First-principles data

formula & symmetry & case & functional & remark & result & observed \\
\hline
F8 Ni1 Pd2 & C2/m, #12 & (1 0 0) face, 4.5-Å-thick slab & SOGGA & not the ground state; doubtful: the result may owe much to the strain of another method's geometry & WF 7.06 eV & - \\
Po1 Sn1 & F$\bar{4}$3m, #216 & (1 1 0) face, 12.7-Å-thick slab & rVV10 & - & computed minimum direct band gap 0.658 eV & - \\
LuBiO3 & R3c & (11-20) surface, 11.8 Å film & GGA-PBEsol & - & computed E$_{g}$ 2.32 eV & - \\
TiAlN2 & R-3m & - & TM & - & computed E$_{g}$ 0.00 eV & - \\
Cu2 Sb2 Se5 & - & neutral selenium-site vacancy (next to 2 Cu) in a sheet, supercell of 36 atoms & HISS & - & WF 6.12 eV & - \\
Al7 Cu1 & P4/mmm, #123 & copper-site gold, site fraction 1/4 & SOGGA11 & doubtful: it includes the strain energy of another functional's geometry & substitutional energy -0.53 eV & - \\
Ag1 Mn4 Pd5 & P4/mmm, #123 & - & r2SCAN-L & not the ground state; doubtful: it includes the strain energy of another functional's geometry & ΔE$_{f}$ -0.27 eV/atom & - \\
Au1 Ni1 Pd1 Ti1 & I$\bar{4}$m2, #119 & - & GGA-PBEsol & - & electronic DOS in a window of about ±0.2 eV centered on the Fermi energy 0.397 states/eV per atom; mean Fermi speed 4.445 10⁵ m/s; shear modulus (VRH average) 76.37 GPa; VRH Young's modulus 203.3 GPa; single-crystal elastic constant C11 252.3 GPa; single-crystal elastic constant C12 187.3 GPa & - \\
Al2 N1 P1 & Pmc2$_{1}$, #26 & (1 1 0) face, 6.0-Å-thick slab & HSE & - & surface energy γ 0.91 J m-2 & - \\
D022 tantalum trialuminide & - & tantalum-site iridium, site fraction 1/9 & SevenNet-0 (machine-learned potential) & - & substitutional energy -0.95 eV & - \\
InGaAs2 & Pmc21 & neutral As vacancy (site 2 of 2), 32-atom cell & GGA-PBEsol & - & computed largest spacing between adjacent energy levels near the Fermi level 0.379 eV; computed electronic gap between occupied and empty levels 0.000 eV & undoped Ga0.5In0.5As (alloy, F-43m): band gap = 0.81 eV \\
Fe2PtCo4Ni2 & C2/m & - & GGA-PBEsol & - & volume 11.2 A^3/atom & - \\